Computed values

| Crystal | Case | Method | Remark | Result |
|---|---|---|---|---|
| wet-etch step in which F⁻, with NH₄⁺ present, breaks the Si-Si bond of SiH(OH)-Si on an edge of a ten-atom silicon cluster terminated by H (cluster model of the (100) Si face), in aqueous solution | 3 additional explicit water molecules, 1 M preassociated etchant, associative pathway | r²SCAN-D4/SMD//B3LYP-D4 | this method missed its lab check | ΔGRC relative to isolated reactants (T = 25 °C) 10.5 kJ/mol; ΔG‡(TS1) vs. separated reactants (Si–F formation, 25 °C) 43.4 kJ/mol; free-energy difference at 25 °C (first intermediate, an adduct, minus separated reactants) 29.2 kJ/mol; G(TS2) − G(separated reactants) for the Si–Si bond-breaking step at 25 °C 49.0 kJ/mol; Gibbs free energy of the second intermediate (bond cleaved, new group on the central atom) relative to the separated reactants at 25 °C 33.2 kJ/mol; Gibbs free energy of TS3 (H transfer) relative to the separated reactants at 25 °C 29.1 kJ/mol |
| Al-N bond breaking by acid hydrolysis (H₃O⁺, aqueous) in the AlCl₂(H₂O)-NHAl(OH)₂(H₂O) cluster model of AlN | hydrolysis in 1 M etchant with 3 extra explicit solvent waters | r²SCAN-D4/SMD//B3LYP-D4 | this method missed its lab check; includes the metal's uptake of water; the metal may hold too few waters; forms with a further bridge, which can be much lower, were left out | ΔGRC relative to isolated reactants (T = 25 °C) -21.5 kJ/mol; transition-state Gibbs energy with respect to the separated reactants (Al–N scission, 25 °C) 24.0 kJ/mol; Gibbs energy ΔG of the post-reactive complex relative to the reactants at infinite separation (25 °C) -89.8 kJ/mol |
| the aqueous cleavage of the Si-O bond of SiH(GeH3)2-OH (a cluster model of SiGe) by OH⁻ | 3 further explicit waters, etchant at 1 mol/L, associative path | r²SCAN-D4/SMD//B3LYP-D4 | this method missed its lab check | ΔGRC relative to isolated reactants (T = 25 °C) -21.9 kJ/mol; ΔG‡(TS1) vs. separated reactants (Si–O formation, 25 °C) 32.3 kJ/mol; Gibbs free energy of the intermediate (adduct) relative to the separated reactants at 25 °C 0.2 kJ/mol; ΔG‡ of the second TS (Si–O scission with H transfer, 25 °C) measured from the separated reactants 35.0 kJ/mol; Gibbs energy ΔG of the post-reactive complex relative to the reactants at infinite separation (25 °C) -20.9 kJ/mol |
| aqueous H₂O₂/F⁻ oxidation of the Ge-Si bond in a Ge(SiH₃)₃-SiH₃ cluster representing SiGe | +3 explicit H2O, [preassociated etchant] = 1 M, stepwise oxidation | ωB97M-V/C-PCM//B3LYP-D4 | this method missed its lab check | ΔGRC relative to isolated reactants (T = 25 °C) 30.2 kJ/mol; ΔG‡(TS1) vs. separated reactants (Si–F formation, 25 °C) 58.2 kJ/mol; intermediate Gibbs free energy w.r.t. reactants at infinite separation (unbroken bond, 25 °C) 28.7 kJ/mol; Gibbs energy of the second transition state relative to the separated reactants (Ge-O forms, Si-O forms, Ge-Si breaks and O-O breaks, 25 °C) 85.5 kJ/mol; Gibbs energy ΔG of the post-reactive complex relative to the reactants at infinite separation (25 °C) -364.1 kJ/mol |
| the aqueous oxidation of the Ge-Ge bond of Ge(OH)2-Ge on an edge of a ten-atom cage cut from germanium and capped with H, as on a (100) face (a cluster model of germanium) by H2O2 | 3 further explicit waters, etchant at 1 mol/L, one-step oxidation | ωB97M-V/C-PCM//B3LYP-D4 | this method missed its lab check | ΔGRC relative to isolated reactants (T = 25 °C) 23.5 kJ/mol; activation Gibbs energy ΔG‡ with respect to separated reactants, 2 Ge–O bonds forming as Ge–Ge and O–O bonds break, 25 °C 127.7 kJ/mol; Gibbs energy ΔG of the post-reactive complex relative to the reactants at infinite separation (25 °C) -330.6 kJ/mol |
| the aqueous cleavage of the Si-O bond of Si(OSiH3)(OH)F-OSiH3 (a cluster model of SiO2) by HF with HCl | 3 further explicit waters, etchant at 1 mol/L, its parts already together, associative path | r²SCAN-D4/SMD//B3LYP-D4 | this method missed its lab check | ΔGRC relative to isolated reactants (T = 25 °C) 16.6 kJ/mol; Gibbs energy of activation for TS1 measured from the separated reactants (Si-F formation and H transfer, 25 °C) 48.4 kJ/mol; free-energy difference at 25 °C (first intermediate, an adduct, minus separated reactants) 36.5 kJ/mol; Gibbs free energy of the second intermediate (adduct) relative to the separated reactants at 25 °C 36.3 kJ/mol; G(TS3, Si-O breaking) − ΣG(isolated reactants) at 25 °C 39.5 kJ/mol; Gibbs energy ΔG of the post-reactive complex relative to the reactants at infinite separation (25 °C) 12.2 kJ/mol |
| F⁻-induced Si–Si bond scission in the silicon model cluster Si(OH)₃–SiH₂SiH₃ in water | 3 additional explicit water molecules, 1 M etchant, associative mechanism | ωB97M-V/C-PCM//B3LYP-D4 | this method missed its lab check | ΔGRC relative to isolated reactants (T = 25 °C) 4.0 kJ/mol; ΔG‡(TS1) vs. separated reactants (Si–F formation, 25 °C) 37.5 kJ/mol; free-energy difference at 25 °C (first intermediate, an adduct, minus separated reactants) 17.4 kJ/mol; G(TS2) − G(separated reactants) for the Si–Si bond-breaking step at 25 °C 29.7 kJ/mol; Gibbs free energy of the second intermediate (bond cleaved, new group on the central atom) relative to the separated reactants at 25 °C 2.1 kJ/mol; Gibbs free energy of TS3 (H transfer) relative to the separated reactants at 25 °C 8.2 kJ/mol |
| the aqueous cleavage of the Ge-Si bond of GeH2(SiH3)-SiH3 (a cluster model of SiGe) by F⁻ | 2 further explicit waters, etchant at 1 mol/L, direct path with no adduct | ωB97M-V/C-PCM//B3LYP-D4 | this method missed its lab check | ΔGRC relative to isolated reactants (T = 25 °C) 42.0 kJ/mol; Gibbs energy of the first transition state relative to the separated reactants (Ge-F forms, Ge-O forms and Ge-Si breaks, 25 °C) 151.1 kJ/mol; G(intermediate) − G(separated reactants) at 25 °C (bond broken, new group on the center) 139.4 kJ/mol; ΔG of TS2 vs. separated reactants (H transfer, 25 °C) 149.4 kJ/mol; Gibbs energy ΔG of the post-reactive complex relative to the reactants at infinite separation (25 °C) 42.5 kJ/mol |
| aqueous oxidation of the Si-H bond of Si(SiH₃)₂(OH)-H (a cluster model of silicon) by H₂O₂ with HF | +3 explicit H2O, [preassociated etchant] = 1 M, stepwise oxidation | ωB97M-V/SMD//B3LYP-D4 | this method missed its lab check | ΔGRC relative to isolated reactants (T = 25 °C) 17.6 kJ/mol; Gibbs free energy of the intermediate (adduct) relative to the separated reactants at 25 °C 67.6 kJ/mol; free energy of the second transition state with respect to the isolated reactants, H–O bond making, Si–H bond breaking, O–O bond breaking and 3 H transfers, 25 °C 115.3 kJ/mol; Gibbs energy ΔG of the post-reactive complex relative to the reactants at infinite separation (25 °C) -422.8 kJ/mol |
| aqueous Ti(OH)F₂-OTi(OH)₃ + HF₂⁻ reaction (Ti–O cleavage, TiO₂ cluster model) | 1 M etchant, 3 more waters treated explicitly, bond from the metal to the incoming group forms first | ωB97M-V/SMD//B3LYP-D4 | this method missed its lab check; includes the metal's uptake of water; the metal may hold too few waters; forms with a further bridge, which can be much lower, were left out | ΔGRC relative to isolated reactants (T = 25 °C) -35.4 kJ/mol; Gibbs energy of activation for TS1 measured from the separated reactants (Ti-F formation and H transfer, 25 °C) -9.9 kJ/mol; Gibbs energy change at 25 °C from the separated reactants to the first intermediate (bond uncleaved, metal bearing a new group other than water) -65.0 kJ/mol; ΔG‡(TS2) with respect to the separated reactants for Ti–F bond formation at 25 °C -32.1 kJ/mol; ΔG of the second intermediate vs. separated reactants (bond intact, new ligand other than H2O on the metal, 25 °C) -93.8 kJ/mol; ΔG(TS3, 2 H transfers) vs. separated reactants at 25 °C -28.5 kJ/mol |
| the aqueous cleavage of the Si-N bond of SiF3-N(SiH3)2 (a cluster model of silicon nitride) by water | 6 further explicit waters, in pure water, associative path | ωB97M-V/C-PCM//B3LYP-D4 | this method missed its lab check | ΔGRC relative to isolated reactants (T = 25 °C) 30.2 kJ/mol; free-energy difference at 25 °C (first intermediate, an adduct, minus separated reactants) 9.8 kJ/mol; ΔG of TS2 vs. separated reactants (H transfer, 25 °C) 14.0 kJ/mol; Gibbs free energy of the second intermediate (adduct) relative to the separated reactants at 25 °C 11.8 kJ/mol; Gibbs free energy of TS3 (H transfer) relative to the separated reactants at 25 °C 27.9 kJ/mol; Gibbs free energy of the third intermediate (adduct) relative to the separated reactants at 25 °C 11.7 kJ/mol |
| Si-Si bond scission by HF(aq) in Si(OH)₃-Si(SiH₃)(GeH₃)₂ (a molecular model of SiGe) | 3 additional explicit water molecules, 1 M etchant, associative mechanism | LC-ωPBE-D3(BJ)/SMD//B3LYP-D4 | this method missed its lab check | ΔGRC relative to isolated reactants (T = 25 °C) 13.6 kJ/mol; Gibbs energy of activation for TS1 measured from the separated reactants (Si-F formation and H transfer, 25 °C) 55.5 kJ/mol; free-energy difference at 25 °C (first intermediate, an adduct, minus separated reactants) 43.0 kJ/mol; G(TS2) − G(separated reactants) for the Si–Si bond-breaking step at 25 °C 74.4 kJ/mol; Gibbs free energy of the second intermediate (bond cleaved, new group on the central atom) relative to the separated reactants at 25 °C 58.0 kJ/mol; Gibbs energy ΔG of the post-reactive complex relative to the reactants at infinite separation (25 °C) -86.0 kJ/mol |
| aqueous-phase scission of the Si-O linkage by F⁻ in the Si(OSiH₃)(CH₃)₂-OSiH₃ cluster representing a low-κ organosilicate dielectric | 3 additional explicit water molecules, 1 M etchant, associative mechanism | r²SCAN-D4/SMD//B3LYP-D4 | this method missed its lab check | ΔGRC relative to isolated reactants (T = 25 °C) 36.4 kJ/mol; Gibbs free energy of the intermediate (adduct) relative to the separated reactants at 25 °C 64.7 kJ/mol; G_rel(TS2) at 25 °C (Si–O bond rupture, isolated reactants = 0) 78.7 kJ/mol; Gibbs energy ΔG of the post-reactive complex relative to the reactants at infinite separation (25 °C) 51.1 kJ/mol |
| cleavage of the Si–C bond in Si(OSiH₃)₂(OH)-CH₃, a molecular model of low-k organosilicate glass, by aqueous H₃PO₄ | 1 M etchant, +3 explicit H2O, direct reaction, no adduct formed | ωB97M-V/C-PCM//B3LYP-D4 | this method missed its lab check | ΔGRC relative to isolated reactants (T = 25 °C) 27.8 kJ/mol; ΔG‡ (separated-reactant reference), TS with Si-O formation, Si-C cleavage, 3 H transfers, 25 °C 194.3 kJ/mol; Gibbs energy ΔG of the post-reactive complex relative to the reactants at infinite separation (25 °C) -70.6 kJ/mol |
| aqueous cleavage of the Ge-Ge bond of GeH3-GeH3 (a cluster model of germanium) by water (helped by H3PO4) | 1 M etchant, +3 explicit H2O, direct reaction, no adduct formed | LC-ωPBE-D3(BJ)/SMD//B3LYP-D4 | this method missed its lab check | ΔGRC relative to isolated reactants (T = 25 °C) 21.0 kJ/mol; Gibbs energy of activation Δ‡G at 25 °C for step 1 (germanium–oxygen bond formation, germanium–germanium bond cleavage and hydrogen transfer) referenced to the separated reactants 187.6 kJ/mol; G(intermediate) − G(separated reactants) at 25 °C (bond broken, new group on the center) 184.8 kJ/mol; ΔG‡ of TS2 (2 H transfers) measured from the separated reactants at 25 °C 181.1 kJ/mol; Gibbs energy ΔG of the post-reactive complex relative to the reactants at infinite separation (25 °C) 37.9 kJ/mol |
| Si-O bond breaking by the HF/H₃O⁺ pair in the water-solvated Si(CH₃)₂(OH)-OSi(OH)₃ cluster model of a low-dielectric-constant organosilicate | with 3 extra waters treated explicitly, 1 mol L⁻¹ preassembled etchant, direct pathway involving no adduct | r²SCAN-D4/SMD//B3LYP-D4 | this method missed its lab check | ΔGRC relative to isolated reactants (T = 25 °C) 6.1 kJ/mol; Gibbs energy ΔG of the post-reactive complex relative to the reactants at infinite separation (25 °C) 2.6 kJ/mol |
| breaking of the Si–C bond in SiF₃-CH₂CH₂SiH₃ (model cluster for SiC or SiCO) by aqueous HF | 3 additional explicit water molecules, 1 M etchant, associative mechanism | ωB97M-V/C-PCM//B3LYP-D4 | this method missed its lab check | ΔGRC relative to isolated reactants (T = 25 °C) 37.5 kJ/mol; Gibbs activation energy ΔG‡ of TS1 measured from the separate reactants (2 H transfers with formation of the Si-F bond, 25 °C) 58.6 kJ/mol; Gibbs free energy of the intermediate (adduct) relative to the separated reactants at 25 °C 40.3 kJ/mol; Gibbs energy of the second transition state relative to the separated reactants (Si-O forms, Si-C breaks and 2 H transfers, 25 °C) 145.1 kJ/mol; Gibbs energy ΔG of the post-reactive complex relative to the reactants at infinite separation (25 °C) -72.2 kJ/mol |
| HF₂⁻-induced rupture of the Si–Si bond in the model SiGe cluster Si(OH)₃-Si(SiH₃)₂GeH₃ in water | 3 additional explicit water molecules, 1 M etchant, associative mechanism | r²SCAN-D4/SMD//B3LYP-D4 | this method missed its lab check | ΔGRC relative to isolated reactants (T = 25 °C) -3.0 kJ/mol; Gibbs energy of activation for TS1 measured from the separated reactants (Si-F formation and H transfer, 25 °C) 33.3 kJ/mol; free-energy difference at 25 °C (first intermediate, an adduct, minus separated reactants) 19.3 kJ/mol; G(TS2) − G(separated reactants) for the Si–Si bond-breaking step at 25 °C 22.9 kJ/mol; Gibbs free energy of the second intermediate (bond cleaved, new group on the central atom) relative to the separated reactants at 25 °C -7.6 kJ/mol; Gibbs free energy of TS3 (H transfer) relative to the separated reactants at 25 °C -4.7 kJ/mol |
| Ge–Si bond oxidation reaction between GeH(SiH₃)₂-SiH₃ (cluster representation of SiGe) and the aqueous H₂O₂/NH₃ system | +3 explicit H2O, [preassociated etchant] = 1 M, stepwise oxidation | r²SCAN-D4/SMD//B3LYP-D4 | this method missed its lab check | ΔGRC relative to isolated reactants (T = 25 °C) 33.0 kJ/mol; ΔG‡(TS1) vs. separated reactants (Si–O formation, 25 °C) 56.4 kJ/mol; intermediate Gibbs free energy w.r.t. reactants at infinite separation (unbroken bond, 25 °C) 48.0 kJ/mol; Gibbs energy of the second transition state relative to the separated reactants (Ge-O forms, Ge-Si breaks, O-O breaks and 2 H transfers, 25 °C) 48.1 kJ/mol; Gibbs energy ΔG of the post-reactive complex relative to the reactants at infinite separation (25 °C) -380.7 kJ/mol |
| aqueous cleavage of the Si-Si bond of Si(OH)3-SiH2BH3⁻ (a cluster model of boron-doped silicon) by water | microsolvated by 3 additional waters, in pure water, associative channel | DLPNO-CCSD(T)/CBS//B3LYP-D4 plus ωB97M-V/SMD solvation | this method missed its lab check | ΔGRC relative to isolated reactants (T = 25 °C) 11.4 kJ/mol; Gibbs activation energy ΔG‡ of TS1 measured from the separate reactants (2 H transfers with formation of the Si-O bond, 25 °C) 123.1 kJ/mol; Gibbs free energy of the intermediate (adduct) relative to the separated reactants at 25 °C 117.7 kJ/mol; ΔG(separated reactants → TS2) at 25 °C (H transfer with Si–Si bond breaking) 169.5 kJ/mol; Gibbs energy ΔG of the post-reactive complex relative to the reactants at infinite separation (25 °C) -95.1 kJ/mol |
| H₃PO₄-assisted aqueous-phase reaction GeH(GeH₃)(OH)-GeH₃ + H2O (Ge–Ge cleavage, Ge cluster model) | 1 M etchant, +3 explicit H2O, direct reaction, no adduct formed | PBE0-D3(BJ)/SMD//B3LYP-D4 | this method missed its lab check | ΔGRC relative to isolated reactants (T = 25 °C) 18.5 kJ/mol; Gibbs energy of activation Δ‡G at 25 °C for step 1 (germanium–oxygen bond formation, germanium–germanium bond cleavage and hydrogen transfer) referenced to the separated reactants 145.8 kJ/mol; G(intermediate) − G(separated reactants) at 25 °C (bond broken, new group on the center) 136.2 kJ/mol; Gibbs energy ΔG of the post-reactive complex relative to the reactants at infinite separation (25 °C) 23.1 kJ/mol |
| the aqueous cleavage of the Ge-Ge bond of Ge(GeH3)2F-GeH3 (a cluster model of germanium) by OH⁻ | 3 further explicit waters, etchant at 1 mol/L, associative path | ωB97M-V/SMD//B3LYP-D4 | this method missed its lab check | ΔGRC relative to isolated reactants (T = 25 °C) 23.6 kJ/mol; free-energy difference at 25 °C (first intermediate, an adduct, minus separated reactants) -10.1 kJ/mol; Gibbs free energy of the second intermediate (bond cleaved, new group on the central atom) relative to the separated reactants at 25 °C 56.5 kJ/mol; Gibbs free energy of TS3 (H transfer) relative to the separated reactants at 25 °C 83.7 kJ/mol; Gibbs energy ΔG of the post-reactive complex relative to the reactants at infinite separation (25 °C) 8.8 kJ/mol |
| Si–Si bond cleavage in the silicon cluster model Si(SiH₃)(OH)₂-SiH₃ by HF and H₃O⁺ in aqueous solution | 3 additional explicit water molecules, 1 M preassociated etchant, associative pathway | PBE0-D3(BJ)/SMD//B3LYP-D4 | this method missed its lab check | ΔGRC relative to isolated reactants (T = 25 °C) 16.1 kJ/mol |
| aqueous cleavage of the Si-O bond of Si(OH)3-OAl(OH)3⁻ (a cluster model of a silicate of Al) by water (helped by H3PO4) | 3 additional explicit water molecules, 1 M etchant, associative mechanism | LC-ωPBE-D3(BJ)/SMD//B3LYP-D4 | this method missed its lab check; includes the metal's uptake of water; the metal may hold too few waters; forms with a further bridge, which can be much lower, were left out | ΔGRC relative to isolated reactants (T = 25 °C) -15.8 kJ/mol; Gibbs energy ΔG of the post-reactive complex relative to the reactants at infinite separation (25 °C) -6.7 kJ/mol |
| wet-etch step in which F⁻, with NH₄⁺ present, breaks the Si-Si bond of Si(OH)₂-Si on an edge of a ten-atom silicon cluster terminated by H (cluster model of the (100) Si face), in aqueous solution | 3 additional explicit water molecules, 1 M preassociated etchant, associative pathway | LC-ωPBE-D3(BJ)/SMD//B3LYP-D4 | this method missed its lab check | ΔGRC relative to isolated reactants (T = 25 °C) 8.4 kJ/mol; ΔG‡(TS1) vs. separated reactants (Si–F formation, 25 °C) 39.4 kJ/mol; free-energy difference at 25 °C (first intermediate, an adduct, minus separated reactants) 33.2 kJ/mol; G(TS2) − G(separated reactants) for the Si–Si bond-breaking step at 25 °C 51.2 kJ/mol; Gibbs free energy of the second intermediate (bond cleaved, new group on the central atom) relative to the separated reactants at 25 °C 39.0 kJ/mol; Gibbs free energy of TS3 (H transfer) relative to the separated reactants at 25 °C 45.6 kJ/mol |
| silicon nitride wet-etch step in which water, aided by H₃PO₄, cleaves the Si-N bond of the model cluster Si(NH₂)₃-NHSiH₃ in aqueous solution | 3 additional explicit water molecules, 1 M etchant, associative mechanism | r²SCAN-D4/SMD//B3LYP-D4 | this method missed its lab check | ΔGRC relative to isolated reactants (T = 25 °C) -20.8 kJ/mol; free-energy difference at 25 °C (first intermediate, an adduct, minus separated reactants) -30.3 kJ/mol; ΔG‡ of TS2 (2 H transfers) measured from the separated reactants at 25 °C -27.6 kJ/mol; Gibbs free energy of the second intermediate (adduct) relative to the separated reactants at 25 °C -73.9 kJ/mol; Gibbs free energy of the third intermediate (adduct) relative to the separated reactants at 25 °C -49.9 kJ/mol |
| the aqueous cleavage of the Sn-O bond of Sn(OH)3-OGa(OH)2(H2O) (a cluster model of an oxide of In, Ga, Zn or Sn, such as IGZO or ITO) by oxalic acid | 3 further explicit waters, etchant at 1 mol/L, a path on which the metal first binds the new group | r²SCAN-D4/SMD//B3LYP-D4 | this method missed its lab check; includes the metal's uptake of water; the metal may hold too few waters; forms with a further bridge, which can be much lower, were left out | ΔGRC relative to isolated reactants (T = 25 °C) -94.9 kJ/mol; ΔG‡(TS1) vs. separated reactants (Sn–O formation, 25 °C) -74.0 kJ/mol; ΔG‡(TS2) with respect to the separated reactants for Sn–O bond formation at 25 °C -80.0 kJ/mol; ΔG of the second intermediate vs. separated reactants (bond intact, new ligand other than H2O on the metal, 25 °C) -143.6 kJ/mol |
| aqueous cleavage of the In-O bond of In(OH)2(H2O)-OSn(OH)3 (a cluster model of an oxide of In, Ga, Zn or Sn, such as IGZO or ITO) by H2O2 (keeping its O-O bond) | 1 M etchant, 3 more waters treated explicitly, bond from the metal to the incoming group forms first | r²SCAN-D4/SMD//B3LYP-D4 | this method missed its lab check; includes the metal's uptake of water; the metal may hold too few waters; forms with a further bridge, which can be much lower, were left out | ΔGRC relative to isolated reactants (T = 25 °C) -106.8 kJ/mol; ΔG‡(TS1) vs. separated reactants (In–O formation, 25 °C) -80.4 kJ/mol; Gibbs free energy of the intermediate (bond intact, new non-water ligand on the metal) relative to the separated reactants at 25 °C -106.0 kJ/mol; G_rel(TS2) at 25 °C (In–O bond rupture, isolated reactants = 0) -59.0 kJ/mol; Gibbs energy ΔG of the post-reactive complex relative to the reactants at infinite separation (25 °C) -76.3 kJ/mol |
| the aqueous cleavage of the Si-H bond of SiH-H on an edge of a ten-atom cage cut from silicon and capped with H, as on a (100) face (a cluster model of silicon) by water (helped by NH3) | 3 further explicit waters, etchant at 1 mol/L, associative path | ωB97M-V/C-PCM//B3LYP-D4 | this method missed its lab check | ΔGRC relative to isolated reactants (T = 25 °C) 36.6 kJ/mol; Gibbs energy of activation for TS1 measured from the separated reactants (Si-O formation and H transfer, 25 °C) 83.1 kJ/mol; Gibbs free energy of the intermediate (adduct) relative to the separated reactants at 25 °C 60.0 kJ/mol; relative Gibbs energy of TS2 (Si-H cleavage and H transfer, 25 °C, separated reactants = 0) 100.9 kJ/mol; Gibbs energy ΔG of the post-reactive complex relative to the reactants at infinite separation (25 °C) -19.0 kJ/mol |
| aqueous cleavage of the Sn-O bond of Sn(CH3)(OH)2-OSn(OH)2CH3 (a cluster model of a tin-oxo resist) by HF2⁻ with NH4⁺ | 3 extra explicit H2O, [preassociated etchant] = 1 M, via initial coordination of the entering group to the metal | ωB97M-V/SMD//B3LYP-D4 | this method missed its lab check; includes the metal's uptake of water; the metal may hold too few waters; forms with a further bridge, which can be much lower, were left out | ΔGRC relative to isolated reactants (T = 25 °C) -21.5 kJ/mol; ΔG‡(TS1) vs. separated reactants (Sn–F formation, 25 °C) -0.2 kJ/mol; ΔG‡(TS2) with respect to the separated reactants for Sn–F bond formation at 25 °C -21.3 kJ/mol; ΔG of the second intermediate vs. separated reactants (bond intact, new ligand other than H2O on the metal, 25 °C) -59.1 kJ/mol; ΔG(TS3, 2 H transfers) vs. separated reactants at 25 °C -31.8 kJ/mol |
| H₃PO₄-mediated aqueous cleavage of the Si-O bond of Si(OH)₂-O in a Si(OH)₂O(SiH₂O)₄ ring cluster for SiO₂, with H₃O⁺ | 3 additional explicit water molecules, 1 M preassociated etchant, associative pathway | ωB97M-V/C-PCM//B3LYP-D4 | this method missed its lab check | ΔGRC relative to isolated reactants (T = 25 °C) 33.0 kJ/mol; ΔG‡(TS1) vs. separated reactants (Si–O formation, 25 °C) 72.6 kJ/mol; free-energy difference at 25 °C (first intermediate, an adduct, minus separated reactants) 59.1 kJ/mol; ΔG of TS2 vs. separated reactants (H transfer, 25 °C) 74.1 kJ/mol; Gibbs free energy of the second intermediate (adduct) relative to the separated reactants at 25 °C 68.3 kJ/mol; Gibbs energy ΔG of the post-reactive complex relative to the reactants at infinite separation (25 °C) 44.3 kJ/mol |
| NH₃-assisted aqueous hydrolysis of the Si-Si bond of Si(OH)F-Si on a cage edge, in a ten-atom silicon cluster model capped with H mimicking a (100) face | 3 additional explicit water molecules, 1 M etchant, associative mechanism | LC-ωPBE-D3(BJ)/SMD//B3LYP-D4 | this method missed its lab check | ΔGRC relative to isolated reactants (T = 25 °C) -1.1 kJ/mol; Gibbs energy of activation for TS1 measured from the separated reactants (Si-O formation and H transfer, 25 °C) 41.1 kJ/mol; free-energy difference at 25 °C (first intermediate, an adduct, minus separated reactants) 8.2 kJ/mol; G(TS2) − G(separated reactants) for the Si–Si bond-breaking step at 25 °C 46.6 kJ/mol; Gibbs free energy of the second intermediate (bond cleaved, new group on the central atom) relative to the separated reactants at 25 °C 17.1 kJ/mol; Gibbs free energy of TS3 (H transfer) relative to the separated reactants at 25 °C 22.5 kJ/mol |